First-principles data

crystal	symmetry	functional	remark	enthalpy of mixing ΔH_mix from the Pm end members Ni4AgCuIn2 and Pd4AgCuIn2 [meV/atom]
NiPd3AgCuIn2	Pm	AM05	doubtful: it includes the strain energy of another functional's geometry	11.78